Computed values

crystal & symmetry & method & shear elastic modulus [GPa] & modulus of elasticity [GPa] & Poisson ratio (ν) & mass density [g cm⁻³] & hydrostatic bulk modulus [GPa] & elastic anisotropy index Aᵁ \\
\hline
Sm$_2$PdGa$_{12}$ & P4/nbm & r2SCAN & 45.1 & 114 & 0.27 & 7.34 & 80.3 & 0.20 \\